rhombohedral AlVO₃ (R3̄, #148) by hybrid DFT (HSE06) → B (HSE06) 243.4 GPa, shear modulus (HSE06) 117 GPa, HSE06 Young's modulus 303 GPa